Simulation summary

Calculations on Ag1 B1 C4 N4 in P-43m, cubic (under uniaxial strain of -0.8% in the [001] direction) with DFT (PBEsol) (remark: doubtful) yield a hole conductivity effective mass (directional harmonic mean) of 3.909 m_e.
Calculations on BaPbTi2O6 in Amm2 with DFT (PBEsol) yield a hole conductivity effective mass (directional harmonic mean) of 0.695 m_e.